{"compound": "Rb2CuCrCl6", "space_group": "No. 164", "system": "spins parallel", "method": "PBEsol", "a [angstrom]": 6.916, "lattice constant c [angstrom]": 5.848, "ρ [g/cm3]": 3.421, "mean nearest-neighbour (NN) spacing [angstrom]": 2.580}
{"compound": "HfSnSe4", "space_group": "No. 164", "system": "+1% biaxial strain in the (0001) plane", "method": "r2SCAN+D3(BJ)", "a [angstrom]": 3.823, "lattice constant c [angstrom]": 12.38, "ρ [g/cm3]": 6.500, "mean nearest-neighbour (NN) spacing [angstrom]": 2.695, "shortest center-to-vertex distance in the Sn coordination polyhedron [angstrom]": 2.711, "longest Sn bond length in the first coordination shell [angstrom]": 2.711}